Calculated properties

Formula, Symmetry, System, Functional, Remark, Result
MgZn7Se8, No. 216, "Zr atom occupying a Mg lattice site (ZrMg), alloy with ordered site occupancies", DFT (r2SCAN), the spin is unsure, "number of unpaired electrons per defect of charge +2 0.0; number of unpaired electrons per defect of charge +1 1; number of unpaired electrons per defect of charge 0 2; on-site magnetic moment of Zr in the +1 charge state, integrated over the PAW sphere 0.65 μB; on-site magnetic moment of Zr in the 0 charge state, integrated over the PAW sphere 1.16 μB"
Pb2ZrTiO6, R3m, "Zn on Pb's site, on the 3a site with 9 O neighbours at a mean 2.77 Å", DFT (r2SCAN), a lower state may be missing, number of unpaired electrons per defect of charge +2 0.0
2H-tungsten disulphide, No. 194, B interstitial defect (B_i), r2SCAN+rVV10, the spin is unsure; a lower state may be missing, "number of unpaired electrons per defect of charge +1 0.0; number of unpaired electrons per defect of charge 0 1; number of unpaired electrons per defect of charge -1 0.0; on-site magnetic moment of B in the 0 charge state, integrated over the PAW sphere 0.05 μB"
B-Ta2O5, C2/c, interstitial B, DFT (r2SCAN), a lower state may be missing, number of unpaired electrons per defect of charge +3 0.0; number of unpaired electrons per defect of charge +2 1
GaAl7N8, No. 8, "Cd atom occupying an Al lattice site (CdAl), alloy with ordered site occupancy, 2a crystallographic site with 4 adjacent nitrogen atoms, 1.90 Å away on average", DFT (r2SCAN), -, number of unpaired electrons per defect of charge 0 1; number of unpaired electrons per defect of charge -1 0.0
A-lanthana, -, W interstitial defect (W_i), DFT (r2SCAN), the spin is unsure; a lower state may be missing, "number of unpaired electrons per defect of charge +6 0.0; number of unpaired electrons per defect of charge +4 2; number of unpaired electrons per defect of charge +2 0.0; number of unpaired electrons per defect of charge +1 1; number of unpaired electrons per defect of charge 0 0.0; on-site magnetic moment of W in the +4 charge state, integrated over the PAW sphere 1.38 μB"
3R-indium monoselenide, -, "B atom occupying a Se lattice site (BSe), 3a site, CN = 3 (In), d_avg = 2.65 Å", r2SCAN+rVV10, -, "number of unpaired electrons per defect of charge 0 1; number of unpaired electrons per defect of charge -1 0.0; on-site magnetic moment of B in the 0 charge state, integrated over the PAW sphere 0.12 μB"
rhombohedral yttrium oxyfluoride, No. 166, Mo interstitial defect (Mo_i), DFT (r2SCAN), the spin is unsure; a lower state may be missing, number of unpaired electrons per defect of charge 0 0.0
zinc blende aluminium phosphide, No. 216, Ti interstitial defect (Ti_i), DFT (r2SCAN), the spin is unsure; a lower state may be missing, "number of unpaired electrons per defect of charge +4 0.0; number of unpaired electrons per defect of charge +3 1; number of unpaired electrons per defect of charge +2 2; number of unpaired electrons per defect of charge +1 3; on-site magnetic moment of Ti in the +3 charge state, integrated over the PAW sphere 0.65 μB; on-site magnetic moment of Ti in the +2 charge state, integrated over the PAW sphere 1.39 μB"
β-silicon carbide, -, Ca atom occupying a Si lattice site (CaSi), DFT (r2SCAN), the spin is unsure, "number of unpaired electrons per defect of charge +1 3; number of unpaired electrons per defect of charge 0 2; number of unpaired electrons per defect of charge -1 1; number of unpaired electrons per defect of charge -2 0.0; on-site magnetic moment of Ca in the +1 charge state, integrated over the PAW sphere 0.23 μB; on-site magnetic moment of Ca in the 0 charge state, integrated over the PAW sphere 0.15 μB"
3R-MoS2, R3m, interstitial Ru, r2SCAN+rVV10, the spin is unsure; a lower state may be missing, "number of unpaired electrons per defect of charge +2 0.0; number of unpaired electrons per defect of charge +1 1; number of unpaired electrons per defect of charge 0 2; number of unpaired electrons per defect of charge -1 1; number of unpaired electrons per defect of charge -2 0.0; on-site magnetic moment of Ru in the +1 charge state, integrated over the PAW sphere 0.45 μB"
argutite (GeO2), -, Ce-for-Ge substitution, DFT (r2SCAN), -, number of unpaired electrons per defect of charge +1 1; number of unpaired electrons per defect of charge 0 0.0
α-Si3N4, P31c, interstitial O, DFT (r2SCAN), the spin is unsure; a lower state may be missing, "number of unpaired electrons per defect of charge +1 1; number of unpaired electrons per defect of charge 0 0.0; number of unpaired electrons per defect of charge -2 0.0; on-site magnetic moment of O in the +1 charge state, integrated over the PAW sphere 0.56 μB"
C-type dysprosia, -, Cu interstitial defect (Cu_i), DFT (r2SCAN), the spin is unsure; a lower state may be missing, number of unpaired electrons per defect of charge +3 2; number of unpaired electrons per defect of charge +2 1; number of unpaired electrons per defect of charge +1 0.0; number of unpaired electrons per defect of charge 0 1; number of unpaired electrons per defect of charge -1 0.0
BN, F-43m, interstitial Ta, DFT (r2SCAN), the spin is unsure; a lower state may be missing; the guest may have taken a host atom's site, "number of unpaired electrons per defect of charge +5 0.0; number of unpaired electrons per defect of charge +4 1; on-site magnetic moment of Ta in the +4 charge state, integrated over the PAW sphere 0.70 μB"
wurtzite BeO, P63mc, interstitial Zn, DFT (r2SCAN), the spin is unsure; a lower state may be missing; the guest may have taken a host atom's site, "number of unpaired electrons per defect of charge +2 0.0; number of unpaired electrons per defect of charge +1 1; on-site magnetic moment of Zn in the +1 charge state, integrated over the PAW sphere 0.14 μB"
cubic yttria, No. 206, N interstitial defect (N_i), DFT (r2SCAN), the spin is unsure; a lower state may be missing; the guest may have taken a host atom's site, number of unpaired electrons per defect of charge -3 0.0
2H-tungsten diselenide, -, Pt atom occupying a W lattice site (PtW), r2SCAN+rVV10, the spin is unsure, "number of unpaired electrons per defect of charge +1 1; number of unpaired electrons per defect of charge -1 1; number of unpaired electrons per defect of charge -2 0.0; on-site magnetic moment of Pt in the +1 charge state, integrated over the PAW sphere 0.05 μB; on-site magnetic moment of Pt in the -1 charge state, integrated over the PAW sphere 0.04 μB"
c-boron phosphide, -, Be atom occupying a B lattice site (BeB), DFT (r2SCAN), -, "number of unpaired electrons per defect of charge 0 1; number of unpaired electrons per defect of charge -1 0.0; on-site magnetic moment of Be in the 0 charge state, integrated over the PAW sphere 0.04 μB"
rhombohedral LAO, -, Ti interstitial defect (Ti_i), DFT (r2SCAN), the spin is unsure; a lower state may be missing; the guest may have taken a host atom's site, number of unpaired electrons per defect of charge +4 0.0
hafnia, No. 137, Ni interstitial defect (Ni_i), DFT (r2SCAN), a lower state may be missing, "number of unpaired electrons per defect of charge +3 1; number of unpaired electrons per defect of charge +2 2; number of unpaired electrons per defect of charge +1 1; number of unpaired electrons per defect of charge 0 0.0; number of unpaired electrons per defect of charge -2 0.0; on-site magnetic moment of Ni in the +3 charge state, integrated over the PAW sphere 0.78 μB"
zinc blende cadmium sulphide, No. 216, P interstitial defect (P_i), DFT (r2SCAN), the spin is unsure; a lower state may be missing, "number of unpaired electrons per defect of charge +3 0.0; number of unpaired electrons per defect of charge +2 1; number of unpaired electrons per defect of charge +1 0.0; number of unpaired electrons per defect of charge 0 1; number of unpaired electrons per defect of charge -1 0.0; on-site magnetic moment of P in the +2 charge state, integrated over the PAW sphere 0.30 μB"
fluorite calcium fluoride, -, Ru interstitial defect (Ru_i), DFT (r2SCAN), the spin is unsure; a lower state may be missing, "number of unpaired electrons per defect of charge -3 1; number of unpaired electrons per defect of charge -4 0.0; on-site magnetic moment of Ru in the +3 charge state, integrated over the PAW sphere 0.86 μB; on-site magnetic moment of Ru in the +2 charge state, integrated over the PAW sphere 1.77 μB; on-site magnetic moment of Ru in the +1 charge state, integrated over the PAW sphere 2.72 μB; on-site magnetic moment of Ru in the 0 charge state, integrated over the PAW sphere 1.88 μB"
zinc-blende GaAs, F-43m, Mo on Ga's site, DFT (r2SCAN), the spin is unsure, "number of unpaired electrons per defect of charge +1 2; number of unpaired electrons per defect of charge -1 0.0; on-site magnetic moment of Mo in the +1 charge state, integrated over the PAW sphere 1.72 μB"